With DFT-r2SCAN, we obtain for substitutional P on the O site (PO) (6-fold site) in Ca6O8Ta [I4/mmm] (1/16 substitution) an average DOS within approximately ±0.4 eV of the Fermi level of 0.262 states/eV per atom.